monoclinic Ba$_5$SrO$_6$ (space group C2/m) / r2SCAN+rVV10 / G: 40 GPa / Young's modulus: 104 GPa
rhombohedral HoBiTe$_3$ (space group R3m) / HSE06+D3 (remark: 4f levels left out) / computed minimum direct energy gap: 1.27 eV
orthorhombic CuMg$_2$InS$_4$ (space group Pmn2$_1$) / HSE06 hybrid DFT / computed minimum direct energy gap: 2.43 eV / computed band gap in the presence of spin-orbit coupling: 2.42 eV
MgSnN2 (space group R-3m) / r2SCAN+rVV10 / density: 6.38 g/cm³ / energy above the convex hull of competing phases: 38 meV atom⁻¹ / energy of cohesion: 4.24 eV/atom